TaNb3C4 (space group Cmmm) by PET-OMat-S (machine-learned potential) -> Hill-averaged shear modulus GH 161.1 GPa, isotropic Young's modulus in the Voigt–Reuss–Hill (VRH) scheme 408.3 GPa
AgAuPd₂In₈ (space group P422, tetragonal) by PET-OMat-S (machine-learned potential) -> Hill-averaged shear modulus GH 13.68 GPa, isotropic Young's modulus in the Voigt–Reuss–Hill (VRH) scheme 38.07 GPa, elastic stiffness coefficient c11 79.83 GPa, elastic stiffness coefficient c12 53.56 GPa, elastic stiffness coefficient c13 45.98 GPa, elastic stiffness coefficient c33 76.74 GPa
CsCl-type ThBi by PET-OMat-S (machine-learned potential) -> Hill-averaged shear modulus GH 21.55 GPa, isotropic Young's modulus in the Voigt–Reuss–Hill (VRH) scheme 58.92 GPa, elastic stiffness coefficient c11 95.27 GPa, elastic stiffness coefficient c12 63.36 GPa, elastic stiffness coefficient c44 26.35 GPa, Poisson's ratio from the Hill-averaged bulk and shear moduli 0.367
Ti3VB4 (space group Pm) by PET-MAD-S 1.6 (machine-learned potential) -> Hill-averaged shear modulus GH 169.3 GPa, isotropic Young's modulus in the Voigt–Reuss–Hill (VRH) scheme 387.2 GPa, Poisson's ratio from the Hill-averaged bulk and shear moduli 0.144, longitudinal wave velocity of the polycrystalline aggregate 9.181 km s⁻¹, polycrystalline shear wave velocity 5.922 km s⁻¹, Debye temperature ΘD from the average sound velocity 891.7 K
CdMgSSe (space group Pmm2) by DFT (LDA) -> Hill-averaged shear modulus GH 16.97 GPa, isotropic Young's modulus in the Voigt–Reuss–Hill (VRH) scheme 46.45 GPa, Poisson's ratio from the Hill-averaged bulk and shear moduli 0.368, longitudinal wave velocity of the polycrystalline aggregate 4.415 km s⁻¹, polycrystalline shear wave velocity 2.015 km s⁻¹
TlAlH₄ (space group C2/c, monoclinic) by SevenNet-l3i5 (machine-learned potential) -> Hill-averaged shear modulus GH 15.99 GPa, isotropic Young's modulus in the Voigt–Reuss–Hill (VRH) scheme 40.02 GPa, total-energy difference E − E_I4/mcm -6.31 meV per atom, Poisson's ratio from the Hill-averaged bulk and shear moduli 0.252, longitudinal wave velocity of the polycrystalline aggregate 3.077 km s⁻¹, polycrystalline shear wave velocity 1.773 km s⁻¹
Bi₃SbSe₆ (space group R3m, rhombohedral) by SevenNet-0+D3(BJ) (machine-learned potential) -> Hill-averaged shear modulus GH 15.18 GPa, isotropic Young's modulus in the Voigt–Reuss–Hill (VRH) scheme 41.10 GPa, elastic stiffness coefficient c11 70.36 GPa, elastic stiffness coefficient c12 34.76 GPa, elastic stiffness coefficient c13 36.31 GPa, elastic stiffness coefficient c33 65.20 GPa
alpha-GeSe (space group Pnma) by rVV10 -> Hill-averaged shear modulus GH 14.48 GPa, isotropic Young's modulus in the Voigt–Reuss–Hill (VRH) scheme 37.14 GPa, Poisson's ratio from the Hill-averaged bulk and shear moduli 0.282
SnGe₃S₄ (space group Cmmm, orthorhombic) by SevenNet-0 (machine-learned potential) -> Hill-averaged shear modulus GH 27.05 GPa, isotropic Young's modulus in the Voigt–Reuss–Hill (VRH) scheme 69.86 GPa
MnFe₂ (space group C2/m, monoclinic) by MACE-MPA-0 (machine-learned potential) (remark: doubtful) -> Hill-averaged shear modulus GH 81.38 GPa, isotropic Young's modulus in the Voigt–Reuss–Hill (VRH) scheme 199.9 GPa, Poisson's ratio from the Hill-averaged bulk and shear moduli 0.228, longitudinal wave velocity of the polycrystalline aggregate 5.191 km s⁻¹, polycrystalline shear wave velocity 3.081 km s⁻¹, Debye temperature ΘD from the average sound velocity 460.1 K
rutile TiO₂ (space group P4₂/mnm, tetragonal) by DFT-PBE -> Hill-averaged shear modulus GH 107.4 GPa, isotropic Young's modulus in the Voigt–Reuss–Hill (VRH) scheme 275.4 GPa, elastic stiffness coefficient c11 255.5 GPa, elastic stiffness coefficient c12 175.1 GPa, elastic stiffness coefficient c13 151.9 GPa [experiment: shear modulus = 115 GPa (rutile), Young's modulus = 273 GPa (density 4200 kg/m3, read from graph), C11 = 273 GPa (rutile, single crystal, 293 K), C12 = 176 GPa (rutile, single crystal, 293 K), C13 = 149.57 GPa (rutile, single crystal, 298 K)]
InGa2AlO6 (space group Cm) by MACE-MPA-0 (machine-learned potential) -> Hill-averaged shear modulus GH 64.21 GPa, isotropic Young's modulus in the Voigt–Reuss–Hill (VRH) scheme 167.3 GPa, Poisson's ratio from the Hill-averaged bulk and shear moduli 0.302, longitudinal wave velocity of the polycrystalline aggregate 6.478 km s⁻¹, polycrystalline shear wave velocity 3.447 km s⁻¹, Debye temperature ΘD from the average sound velocity 506.7 K
Sr₂MnFeO₆ (space group P4/mmm, tetragonal) by SevenNet-l3i5 (machine-learned potential) -> Hill-averaged shear modulus GH 63.49 GPa, isotropic Young's modulus in the Voigt–Reuss–Hill (VRH) scheme 159.7 GPa, elastic stiffness coefficient c11 173.1 GPa, elastic stiffness coefficient c12 64.93 GPa, elastic stiffness coefficient c13 84.17 GPa, elastic stiffness coefficient c33 176.5 GPa
zincblende HfC (space group F4̄3m, cubic) by DFT (LDA) -> Hill-averaged shear modulus GH 21.88 GPa, isotropic Young's modulus in the Voigt–Reuss–Hill (VRH) scheme 63.00 GPa, elastic stiffness coefficient c11 179.1 GPa, elastic stiffness coefficient c12 170.6 GPa, elastic stiffness coefficient c44 54.33 GPa [experiment: HfC (Fm-3m): shear modulus = 193 GPa (300 K), Young's modulus = 410 GPa (reference value at or below room temperature)]
Rb₂LiBiCl₆ (space group P4/mmm, tetragonal) by PET-OMat-S (machine-learned potential) -> Hill-averaged shear modulus GH 7.76 GPa, isotropic Young's modulus in the Voigt–Reuss–Hill (VRH) scheme 20.22 GPa, elastic stiffness coefficient c11 55.07 GPa, elastic stiffness coefficient c12 8.83 GPa, elastic stiffness coefficient c13 8.10 GPa, elastic stiffness coefficient c33 16.91 GPa
NaLiTa₂O₆ (space group Cmmm, orthorhombic) by MACE-MPA-0 (machine-learned potential) -> Hill-averaged shear modulus GH 104.0 GPa, isotropic Young's modulus in the Voigt–Reuss–Hill (VRH) scheme 251.5 GPa, Poisson's ratio from the Hill-averaged bulk and shear moduli 0.209, longitudinal wave velocity of the polycrystalline aggregate 6.464 km s⁻¹, polycrystalline shear wave velocity 3.919 km s⁻¹, Debye temperature ΘD from the average sound velocity 563.7 K
RuNiSi2 (space group P4/mmm) by PET-OMat-S (machine-learned potential) -> Hill-averaged shear modulus GH 65.85 GPa, isotropic Young's modulus in the Voigt–Reuss–Hill (VRH) scheme 178.7 GPa, elastic stiffness coefficient c11 298.6 GPa, elastic stiffness coefficient c12 141.9 GPa, elastic stiffness coefficient c13 173.9 GPa, elastic stiffness coefficient c33 302.3 GPa
α-CsPbI3 (space group Pm-3m) by DFT-PBE -> Hill-averaged shear modulus GH 6.59 GPa, isotropic Young's modulus in the Voigt–Reuss–Hill (VRH) scheme 17.22 GPa, elastic stiffness coefficient c11 35.19 GPa, elastic stiffness coefficient c12 4.72 GPa, elastic stiffness coefficient c44 3.46 GPa
Sc2O2Se (space group I4/mmm) by DFT-PBE -> Hill-averaged shear modulus GH 27.46 GPa, isotropic Young's modulus in the Voigt–Reuss–Hill (VRH) scheme 75.28 GPa, elastic stiffness coefficient c11 223.4 GPa, elastic stiffness coefficient c12 58.73 GPa, elastic stiffness coefficient c13 37.45 GPa
Sc4Ti3O12 (space group R-3) by SevenNet-l3i5 (machine-learned potential) -> Hill-averaged shear modulus GH 88.88 GPa, isotropic Young's modulus in the Voigt–Reuss–Hill (VRH) scheme 228.5 GPa, elastic stiffness coefficient c11 339.7 GPa, elastic stiffness coefficient c12 162.5 GPa, elastic stiffness coefficient c13 120.3 GPa, elastic stiffness coefficient c33 195.1 GPa
Pt₂LiIn (space group P4/mmm, tetragonal) by MACE-MPA-0 (machine-learned potential) -> Hill-averaged shear modulus GH 54.32 GPa, isotropic Young's modulus in the Voigt–Reuss–Hill (VRH) scheme 142.3 GPa, elastic stiffness coefficient c11 186.2 GPa, elastic stiffness coefficient c12 99.84 GPa, elastic stiffness coefficient c13 98.75 GPa, elastic stiffness coefficient c33 160.7 GPa
MoTi2Al (space group Fm-3m) by PET-OMat-S (machine-learned potential) -> Hill-averaged shear modulus GH 46.57 GPa, isotropic Young's modulus in the Voigt–Reuss–Hill (VRH) scheme 126.4 GPa, elastic stiffness coefficient c11 191.9 GPa, elastic stiffness coefficient c12 125.2 GPa, elastic stiffness coefficient c44 58.24 GPa, Poisson's ratio from the Hill-averaged bulk and shear moduli 0.357
Ba₂CoTaO₆ (space group P4/mmm, tetragonal) by SevenNet-l3i5 (machine-learned potential) -> Hill-averaged shear modulus GH 67.72 GPa, isotropic Young's modulus in the Voigt–Reuss–Hill (VRH) scheme 170.1 GPa, elastic stiffness coefficient c11 243.8 GPa, elastic stiffness coefficient c12 108.9 GPa, elastic stiffness coefficient c13 75.70 GPa, elastic stiffness coefficient c33 120.4 GPa
LaCuTa₂O₇ (space group I4̄m2, tetragonal) by SevenNet-l3i5 (machine-learned potential) -> Hill-averaged shear modulus GH 54.13 GPa, isotropic Young's modulus in the Voigt–Reuss–Hill (VRH) scheme 140.2 GPa, elastic stiffness coefficient c11 291.8 GPa, elastic stiffness coefficient c12 43.33 GPa, elastic stiffness coefficient c13 77.88 GPa, elastic stiffness coefficient c33 117.8 GPa